DFT results

V_O+H+F near the interface of amorphous SiO2 on amorphous InGaZnO4, depth in a-SiO2 = 5.6 Å, relative to interface 1 by DFT (r2SCAN) (remark: one site in one model; shallow levels aren't counted) => charge state stable throughout the band gap of amorphous InGaZnO4 2 e